{"formula": "Al8SSe3Te4", "case": "2D sheet", "xc": "HSE06@PBE", "remark": "doubtful", "ionization energy [eV]": 5.63}